Within r2SCAN with the RPA's correction, a neutral cadmium vacancy in CuCd$_{2}$InSe$_{4}$ in I$\bar{4}$2m, tetragonal is found to have a Cd vacancy formation energy with RPA correction of 2.55 eV.